Simulation summary

At the r2SCAN+rVV10, from the optical spectrum level, tetragonal BaPd2As2 (P4/mmm) shows a plasma energy of the free electrons of 4.27 eV. According to HSE06, hexagonal YSeF (P-6m2) has a net moment of 0.00 μB per atom. According to LDA, K2CdI2F2 (I4/mmm) has a density of 4.68 g/cm³. At the r2SCAN, of the electrons alone, at long wavelengths level, monoclinic TlCu3S2 (C2/m) shows a refractive index of 3.395 and a birefringence of 0.218.